{"formula": "Al₃B₅As₈", "sg": "#156", "xc": "PBE+D3", "density of states within about 0.4 eV of the Fermi level [states/eV per atom]": 0.310}
{"formula": "Ga4NP2Sb", "sg": "P-4m2", "xc": "LAK", "remark": "doubtful: it includes the strain energy of another functional's geometry", "formation energy [eV per atom]": -0.2}
{"formula": "Au₂BiS₃", "sg": "#14", "xc": "GGA-PBE", "hole mass (harmonic mean over directions) [m_e]": 0.789}
{"formula": "ordered W₀.₅Mo₀.₅O₃", "sg": "#6", "xc": "r²SCAN", "remark": "doubtful: it includes the strain energy of another functional's geometry", "formation energy [eV per atom]": -2.1}